Calculated properties

- SbSe2 (space group C2/m), (001) surface plane: HSE06, as a correction to r2SCAN+rVV10 ionisation potential at the HSE06 level 5.05 eV, E_vac − E_C (HSE06) 3.97 eV